* Te2Cl in Cm: r²SCAN+rVV10 crystal density 5.13 g/cm^3, E<sub>coh</sub> 2.44 eV per atom [experimental value: Te2Cl (Pnma): density = 5.08 g/cm³ (single crystal, X-ray density, X-ray diffraction)]
* CH3BF2 in P21/m: r²SCAN+D4 crystal density 1.47 g/cm^3, signed distance to the hull of all other phases (positive above) 4 meV/atom
* CsSrInSe3 in Cmcm: DFT-PBE crystal density 4.22 g/cm^3, signed distance to the hull of all other phases (positive above) 34 meV/atom, E<sub>coh</sub> 3.38 eV per atom
* trigonal strontium cobalt oxide (Sr<sub>3</sub>Co<sub>3</sub>O<sub>8</sub>) in P-3, No. 147: DFT-r2SCAN crystal density 5.05 g/cm^3, E<sub>coh</sub> 5.04 eV per atom